First-principles data

Formula; System; Theory; Remark; Result
diamond(100)-(2×1), with one F on each dimer atom; etch step F(g) → F (on the site's own C), with the surface's C-C parted (the first reaction of F• near the C-C back bond of (*C)2(*CF)CF), 1.01 nm² cell; RPBE//r2SCAN+rVV10; not checked against measurements; "adsorption energy of the reactant in the initial state, negative when bound -0.02 eV; energy of the product relative to the separated reactants 2.17 eV"
a single Fe adatom at a close-packed step of Nb(110); -; transition-state theory on r2SCAN+rVV10 with PBEsol's prefactor; "this method missed its lab check on barriers; the adatom is metastable, as it's lower once it enters or rearranges the surface; the slab's magnetism may be an artefact"; "terrace diffusion hop rate per path at 25 °C 4.6e+07 s⁻¹; terrace diffusion hop rate per path at 100 °C 3.9e+08 s⁻¹; terrace diffusion hop rate per path at 250 °C 4.5e+09 s⁻¹; terrace diffusion hop rate per path at 400 °C 1.7e+10 s⁻¹"
titanium-doped 4H-SiC (P6_3mc) containing 1.3×10²¹ cm⁻³ of substitutional Ti_C (2.78% of that sublattice); ordered array of neutral impurities on quasi-cubic (k) sites, 4 nearest-neighbor Si, pure host's r2SCAN lattice, local symmetry C1h, spin-orbit coupling neglected; DFT-r2SCAN; not checked against measurements; "calculated centroid of the lowest in-gap impurity band above the VBM 1.02 eV; calculated E_min(IB) − E_VBM for the lowest in-gap impurity band 0.90 eV; calculated top of the lowest impurity-state band in the gap above the valence band maximum 1.12 eV; lowest gap impurity band occupation 100 %; share on Ti of the lowest impurity band in the gap 44 %; Ti-neighbor fraction of the lowest IB in the gap 25 %"
alpha-germanium; (C_{Ge} + Ga_{Ge}) complex, most stable geometry for each charge state; DFT-r2SCAN; -; "minimum eigenvalue of the elastic dipole tensor P(q = -1), electron chemical potential at the VBM (positive for a defect that expands the host) -12.2 eV; P2 (principal elastic dipole components ordered P1 ≤ P2 ≤ P3, positive = expansive), q = -1, EF = E_VBM -12.2 eV; largest principal value of the elastic dipole tensor in charge state -1 with the Fermi level at the VBM (positive for lattice expansion) -11.9 eV"
alpha-tin monoxide; (F_{O} + H_{i}) complex, 0 charge state, point group C2, close to C2v; DFT-r2SCAN; -; "average distance between the defect H atom and 2 neighboring Sn atoms 1.931 Å; average distance between the defect F atom and 2 neighboring Sn atoms 2.148 Å; total spin moment m_spin 0 μ_B"
clean GaAs(110); reaction InCH3(g) → InCH3* (adsorption of a growth species), 1.35 nm² cell; RPBE//r2SCAN+rVV10; not checked against measurements; adsorption energy Ead (more negative means stronger binding) -1.09 eV
bare (0001)-oriented Ru; band of the symmetric C-H stretch of CH3 bonded to Al (one mode per cell) at the reacting site before the step AlMe2* → AlMe* + Me* (earlier: AlMe3 monomer dissociates at its bond to Me), 1.0 nm² surface cell; r2SCAN+rVV10; "not checked against measurements; one Me had left the Al atom beforehand, which the equation doesn't show; other bonds also changed, which the equation doesn't show"; IIR per cell (E ⊥ surface) 4.5 km/mol
HfO2 (monoclinic, (001) orientation) on SiO2 (amorphous); "Hf atom (bonded to 5 O at 1.95 to 2.12 Å; 2.1 Å from the defect's centre; 1.7 Å into the monoclinic HfO2 from the interface) at an O vacancy (charge +2; 3.5 Å into the monoclinic HfO2 from the interface) in a stack"; r2SCAN ΔSCF on HSE06 geometries; "atoms' shifts narrowly missed their lab check; one small model of the interface; atoms move off their sites; the defect has rebonded away from its first site; the frozen core made Hf's shifts 21% too large in test molecules"; Hf 4f XPS peak shift on the binding-energy scale, measured from the mean position inside the defect-free monoclinic-phase HfO2 1.09 eV
reaction of adsorbed CH3CH2OH with adsorbed I to give adsorbed CH3CH2O and adsorbed HI on Mo(110) pre-covered with 5.3 I atoms per nm²; supercell area of 1.12 nm²; rev-vdW-DF2; "not checked against measurements; the layer rearranges into a higher form than its reference, and a lower one may exist"; ΔE of reaction with adsorbates at infinite separation 0.81 eV
cubic SrTiO3:Zr (Pm-3m) with Zr_Ti on 3.7% of Ti sites, 6.2×10²⁰ cm⁻³; periodic charge-neutral doping, pristine r2SCAN lattice constants, SOC not included; TASK on r2SCAN geometries; "not checked against measurements; forms that distort the whole host were lower"; "conduction electron group velocity as a fraction of the undoped band's at the filling level for one electron per dopant atom, corrected for folding by the dopant superlattice 1.02; unfolded conduction-band spectral weight at the Fermi level expected for one electron per dopant 81 %; Zr-projected weight of the conduction band at the EF expected for one electron per dopant 0.2 %; projected weight of the undoped conduction band on the atom to be replaced, at the level one electron per dopant would reach 3.6 %"
the reaction CH3I* → CH3* + I* on Si/Ti-terminated C54-TiSi2(131) (axes a < b < c); -; harmonic transition-state theory on optB88-vdW//rev-vdW-DF2; the same calculation in rev-vdW-DF2 missed its lab check on barriers; "base-10 logarithm of the forward reaction rate constant in s⁻¹ at 200 °C 8.6; base-10 logarithm of the forward reaction rate constant in s⁻¹ at 300 °C 9.2; base-10 logarithm of the forward reaction rate constant in s⁻¹ at 400 °C 9.6; log10 of the reverse rate constant in s⁻¹ at 300 °C, per site at unit coverages -3.7; log10 of the reactive sticking coefficient at 300 °C 0.0"
reactant complex of the gas-phase abstraction Cu(acac)2 + NH2 → Cu(CH3C(O)CHC(CH2)O)(acac) + NH3; "triplet; acac: acetylacetonate"; PBE0-D3(BJ)//ωB97X-D3(BJ); not checked against measurements; enthalpy change from the free reactants at 298 K -17.5 kJ mol⁻¹